Computed values

At the r2SCAN0 level, Ca7F48GeTe8 [R3m, no. 160] shows a density ρ of 3.09 g/cc and a formation energy ΔEcp relative to the most competing phases of 126 meV per atom.
According to r²SCAN, SrHfO3 [Pnma] (remark: no self-trapped carrier was found) has an energy gain on self-trapping of an excess electron of 0.00 eV and an electron self-trapping energy at a metal or metalloid site of 0.00 eV.